Computed values

PBE0-1/3 gives BaPd2S4 (space group P2_1/m) (ε_biax = +1.6% in the (001) plane) a calculated band gap of 3.10 eV.

HSE gives B4AlP3As2 (space group Imm2) a calculated band gap of 1.32 eV.

HSE gives Nb2Mo2Cr6CoNi (space group P2/m) a calculated band gap of 0.00 eV.

r²SCAN predicts that InSb (space group Cmcm) (-0.5% biaxial strain in the (010) plane) has a calculated band gap of 0.00 eV. In experiments on unstrained InSb (cubic, F-43m), the band gap is 0.18 eV (300 K).

HSE predicts that cobalt oxyfluoride (CoOF) (space group P4_12_12) (udud magnetic order) (remark: doubtful) has a calculated band gap of 1.57 eV.

r²SCAN gives Fe3Au8 (space group C2/m) (ISPIN = 1) a calculated band gap of 0.00 eV.

PBEsol+DMFT gives TiWO5 (space group C2/c) a calculated band gap of 3.23 eV.

DD-RSH-CAM gives carbon dioxide (CO2) (space group P4_2/mnm) a calculated band gap of 11.99 eV.